DFT results

At the DFT (r2SCAN) level, K3Sc2AlSb3H3 in R3, No. 146 (remark: without LO-TO splitting) shows a highest phonon wavenumber at q = 0 (without LO–TO splitting) of 1597 cm^-1. At the DFT (PBEsol) level, Cs4SSe in R-3m (remark: doubtful) shows an orientationally averaged effective hole mass (harmonic average) of 1.907 mₑ. At the DFT (r2SCAN) level, Rb2NiBr5 in I4mm, No. 107 (on the lattice of Cs2NiBr5) (remark: without LO-TO splitting) shows a highest phonon wavenumber at q = 0 (without LO–TO splitting) of 270 cm^-1. According to hybrid DFT (HSE06), Sc6Sn2C in Fm-3m, No. 225 has a formation energy of -0.69 eV per atom. According to DFT (PBEsol), Co5Ge in Amm2 (remark: doubtful: it relaxed to a cell whose proportions differ from the given one's by over 8%) has a N(E) within ~0.4 eV of EF of 1.206 states/eV per atom, a near-EF spin polarization of -51.98 %, a highest phonon frequency at q = 0 for the cell used in the calculation of 310.8 cm^-1 and a maximum local spin moment of 1.368 μB. According to DFT (PBEsol), GeSn3Te3Se in Amm2, No. 38 (remark: without LO-TO splitting) has a highest phonon wavenumber at q = 0 (without LO–TO splitting) of 152 cm^-1. According to DFT (r2SCAN), HfWZn4 in F-43m, No. 216 has a formation energy of -0.11 eV per atom. At the DFT (PBEsol) level, CeSeH in P6_3/mmc, No. 194 shows a net magnetization of 0.33 μ_B/atom. According to PET-MAD-S 1.6 (machine-learned potential), gamma titanium aluminide (remark: without LO-TO splitting) has a highest phonon wavenumber at q = 0 (without LO–TO splitting) of 335 cm^-1. According to GAM, SrSiO3 in Pm-3m has a formation energy of -2.30 eV per atom. When SrSiO3 (C2/c) is measured, the formation enthalpy is -371.2 kcal/mol (single crystal, 298 K). According to DFT (PBEsol), BaCu3O4 in Cmmm, No. 65 (+4.5% uniaxial strain along [001]) (remark: doubtful; without LO-TO splitting) has a highest phonon wavenumber at q = 0 (without LO–TO splitting) of 558 cm^-1. According to hybrid DFT (HSE06), LaSe2 (lanthanum diselenide) in C2/m, No. 12 has a V/N of 29.6 Å³/atom. According to optB88-vdW, Ag2ThBr6 in P-31m has a V/N of 30.7 Å³/atom. According to DFT (r2SCAN), Ti3Mo3Ge2Si in P-62m, No. 189 has a V/N of 15.4 Å³/atom. According to hybrid DFT (HSE06), Sn2GeSiO6 in R3 has a calculated band gap of 2.60 eV. At the DFT (r2SCAN) level, CaMgGe in P63/mmc (remark: without LO-TO splitting) shows a highest phonon wavenumber at q = 0 (without LO–TO splitting) of 307 cm^-1. According to MACE-MPA-0 (machine-learned potential), Ti2TaSn in Fm-3m has a formation energy of -0.21 eV per atom. At the v2-sregTM level, Ge3P4 in Fd-3m, No. 227 shows a calculated band gap of 0.00 eV. At the PET-MAD-S 1.6 (machine-learned potential) level, hexagonal magnesium boron nitride (+0.75% biaxial strain in the (0001) plane) shows a lowest q = 0 optical phonon frequency ν_opt (minus sign if imaginary) of 56.43 cm^-1. At the DFT (PBEsol) level, Cu2MgGeTe4 in I-4, No. 82 shows a Hill shear modulus of 19.00 GPa, an E_Hill of 50.68 GPa, a stiffness matrix element C11 of 66.97 GPa, a stiffness matrix element C12 of 42.26 GPa, a stiffness matrix element C13 of 42.57 GPa and a stiffness matrix element C33 of 68.10 GPa. According to DFT (PBEsol), TiSiC2 in P6_3mc, No. 186 (at 5 GPa) has a lowest q = 0 optical phonon frequency ν_opt (minus sign if imaginary) of 102.4 cm^-1, a κl,avg (300 K) of 69.30 W m-1 K-1, a lattice contribution to the thermal conductivity normal to the c axis at room temperature of 83.29 W m-1 K-1, a lattice contribution to the c-axis thermal conductivity at room temperature of 41.31 W m-1 K-1 and an isotopically pure lattice thermal conductivity κ_pure at room temperature, averaged over x, y and z of 73.36 W m-1 K-1. At the PET-OMAD-S (machine-learned potential) level, Al2RuPd in Fm-3m (remark: without LO-TO splitting) shows a highest phonon wavenumber at q = 0 (without LO–TO splitting) of 319 cm^-1. At the hybrid DFT (HSE06) level, Pt3Tl in Pm-3m shows a calculated band gap of 0.00 eV. According to DFT (r2SCAN), Sr3FeNb2O9 in P-3m1, No. 164 has a stiffness matrix element C13 of 116.8 GPa, a stiffness matrix element C33 of 276.7 GPa, a stiffness matrix element C44 of 71.93 GPa, a maximum local spin moment of 3.778 μB, a Poisson's ratio (Voigt–Reuss–Hill average) of 0.301 and a polycrystalline longitudinal sound velocity of 6.914 km/s. According to MACE-MPA-0 (machine-learned potential), Ce2O2Te (cerium oxytelluride) in P-3m1, No. 164 has a K0 of 78 GPa. At the DFT (PBEsol) level, spinel MgTi2O4 shows a N(E) within ~0.4 eV of EF of 0.573 states/eV per atom. According to DFT (PBEsol), Pt2CdAl in P4/mmm, No. 123 has a basal-plane resistivity scaling figure of merit (ρ0λ) of 15.34 10⁻¹⁶ Ω m², a ρλ figure of merit for c-axis transport of 9.307 10⁻¹⁶ Ω m², a Poisson's ratio (Voigt–Reuss–Hill average) of 0.362, a polycrystalline longitudinal sound velocity of 4.182 km/s, an isotropic aggregate VS of 1.943 km/s and a Debye temperature from elastic constants of 261.8 K. At the r2SCAN+rVV10 level, BN (boron nitride) in P-6m2, No. 187 shows a lattice constant a of 2.502 Å, a c of 6.449 Å, a density of 2.357 g/cm3, an average nearest-neighbour interatomic distance of 1.445 Å, a shortest N nearest-neighbour distance of 1.445 Å and a distance from N to its farthest first-shell neighbor of 1.445 Å. Measurements on it find a = 2.504, c = 6.661 Å (α, hexagonal). Measurements on BN (cubic, F-43m) find a density of 3.48 g/cm³ (theoretical full density). At the DSH level, Mg2Cd3S4Se in R3m (+0.75% biaxial strain in the (10-10) plane) shows a calculated band gap of 2.66 eV. According to evGW0@r2SCAN, PbCdBr2I2 in C2/m, No. 12 (+2.25% shear strain between [010] and [001]) has a calculated direct gap Eg,dir of 4.186 eV. At the DFT (r2SCAN) level, Sr4Ca2P3At3 in C2/m shows a V/N of 34.4 Å³/atom. According to optB88-vdW, LiZnH3 in R-3c has a K0 of 25 GPa.